DFT results

Q: What does DFT (PBE) give for TiSi3Ge4 in P-43m?
A: The formation energy is 0.23 eV/atom.